GGA-PBEsol run on SrLa2TiO6 (R-3) finished: θD from the mean sound velocity = 390.9 K